We ran optB86b-vdW on the strontium lead gold sulfide SrPbAu4S4 [C2, #5] and found that its E_form is -0.58 eV atom⁻¹.
When EuGaBS4 [Ama2, #40] is calculated with r²SCAN, the E_form is -1.18 eV atom⁻¹.
We ran HSE on the sodium gold telluride NaAu3Te2 [P-3m1, #164] and found that its E_form is -0.31 eV atom⁻¹.
We ran r2SCAN+rVV10 on intermetallic RbEuBi [P4/nmm, #129] and found that its E_form is -0.81 eV atom⁻¹.
When the protactinium osmium arsenide Pa2OsAs [R-3m, #166] is calculated with GGA-PBEsol, the E_form is -0.59 eV atom⁻¹.
We ran r²SCAN on Li3MgNi4O8 [R-3m] and found that its E_form is -1.66 eV atom⁻¹.
In experiments on ZrO2 (phase not stated), the formation enthalpy is -1097.5 kJ/mol (single crystal, 298.15 K, combustion calorimetry). We ran GGA-PBE on cubic ZrO2 [Fm-3m, #225] and found that its E_form is -3.35 eV atom⁻¹.
As measured, CdTe (F-43m) has a formation enthalpy of -92.5 kJ/mol, or -0.479 eV/atom (single crystal, 298 K). When zinc-blende CdTe [F-43m] is calculated with r2SCAN+D3, the E_form is -0.53 eV atom⁻¹.